Calculated properties

Q: What does r2SCAN+rVV10 give for a free-standing (112) slab of tetragonal (P42/nmc) HfO₂ with 8 cation layers (indexed using lattice constants 3.6 × 3.6 × 5.2 Å, double-sided O adsorption as peroxo species, +1 O per face per lateral cell of 36 Å²) (remark: not checked against measurements)?
A: The interlayer spacing between cation layers 1 and 2 (numbered from the surface with the higher vacuum level) is 1.592 Å, the interlayer spacing between cation layers 2 and 3 (numbered from the surface with the higher vacuum level) is 1.898 Å, the interlayer spacing between cation layers 3 and 4 (numbered from the surface with the higher vacuum level) is 1.816 Å, the interlayer spacing between cation layers 4 and 5 (numbered from the surface with the higher vacuum level) is 1.810 Å, the interlayer spacing between cation layers 5 and 6 (numbered from the surface with the higher vacuum level) is 1.802 Å and the interlayer spacing between cation layers 6 and 7 (numbered from the surface with the higher vacuum level) is 1.937 Å.

Task: estimate the r2SCAN+rVV10 result for a freestanding (111)-oriented film of cubic ZrO₂ (P4̄3m, 5 cation layers thick) (at -1.5% biaxial strain, bare, held to its symmetry) (remark: not checked against measurements; keeps its phase only while its symmetry is held).
Answer: separation of cation layers 1 and 2 (layer 1 at the face with positive polarization charge) 2.951 Å, separation of cation layers 2 and 3 (layer 1 at the face with positive polarization charge) 3.001 Å, separation of cation layers 3 and 4 (layer 1 at the face with positive polarization charge) 3.004 Å and separation of cation layers 4 and 5 (layer 1 at the face with positive polarization charge) 2.950 Å

Task: estimate the r2SCAN+rVV10 result for a vacuum-separated Hf₀.₅Zr₀.₅O₂ (111) slab containing 2 cation planes and constructed from the non-centrosymmetric orthorhombic structure (space group Pca2_1) (c as the polar axis, Hf layers alternating with Zr layers, each surface carrying 4 adsorbed H₂O per 45 Å²) (remark: not checked against measurements).
Answer: separation of cation layers 1 and 2 (layer 1 at the face with positive polarization charge) 2.989 Å

Task: estimate the r2SCAN+rVV10 result for the 4-cation-layer α-Ga₂O₃(011̄2) slab (corundum, R3̄c) in vacuum (indexed with a = 5.0 Å, b = 5.0 Å, c = 13.4 Å, no adsorbates) (remark: not checked against measurements).
Answer: interlayer separation Δz between cation planes 1 and 2 (plane 1 at the surface, two-face average) 1.347 Å and interlayer separation Δz between cation planes 2 and 3 (plane 1 at the surface, two-face average) 2.233 Å